First-principles data

| Crystal | Space group | Theory | Result |
|---|---|---|---|
| tetragonal NdCuAl₃ | I4mm | r²SCAN | superconducting temperature at other mu star without 4f moments (0.10) 0.00 K; superconducting temperature at other mu star without 4f moments (0.16) 0.00 K |
| Cs2KFe(CN)6 | P21/c | r²SCAN | mean on site force constant (Cs) 21 N/m; mean on site force constant (K) 41 N/m; mean on site force constant (Fe) 500 N/m; mean on site force constant (C) 705 N/m; mean on site force constant (N) 610 N/m |